Calculated properties

- calcium silver phosphide (CaAg$_{4}$P$_{2}$) in P4$_{2}$/mnm, (0 0 1) surface plane, d$_{slab}$ = 10.2 Å: GGA-PBEsol work function φ 4.46 eV
- chromium germanide (CrGe$_{2}$) in Pnma, (0 0 1) surface plane, d$_{slab}$ = 4.1 Å: GGA-PBEsol work function φ 4.40 eV
- palladium silver boride (Pd$_{6}$Ag$_{2}$B) in Fm$\bar{3}$m, (1 1 1) surface plane, d$_{slab}$ = 9.3 Å: HSE12s work function φ 4.72 eV
- lanthanum zirconium palladium antimonide (LaZrPd$_{2}$Sb$_{2}$), (11$\bar{2}$0)-oriented film, slab thickness of about 9 Å, surface indexed in the ordered cell: GGA-PBEsol work function φ 3.71 eV
- SrNi2Ga2, (001) film, about 9 Å thick (on the ordered crystal's own axes), with Pt for the outermost Ni: SG4 work function φ 3.79 eV
- AuGa intermetallic in Pnma, (1 0 0) surface plane, d$_{slab}$ = 9.1 Å: GGA-PBEsol work function φ 4.37 eV
- Ti$_{3}$WRu$_{2}$ intermetallic, (110)-oriented film, ca. 9 Å thick, outermost ruthenium exchanged for iridium: HSE work function φ 4.71 eV
- vanadium tungsten silicide (V$_{2}$WSi$_{2}$) in P4/mbm, (1 0 0) surface plane, d$_{slab}$ = 12.9 Å: GGA-PBEsol work function φ 4.73 eV